Simulation summary

We ran DD-r²SCAN on the N-vacancy pair ($\mathrm{N_{C}}$–$\mathrm{V_{Si}}$) in 4H-silicon carbide (space group P6$_{3}$mc, #186) (minimum-energy configuration at every charge state) (remark: not checked against measurements) and found that its lowest eigenvalue of the elastic dipole tensor in charge state 0 (positive for lattice expansion) is -3.5 eV, its second-largest principal component of the elastic dipole tensor for charge state 0 (positive if the defect expands the lattice) is -1.0 eV and its maximum eigenvalue of the elastic dipole tensor P$_{ij}$ for q = 0 (positive = expansive) is 7.0 eV.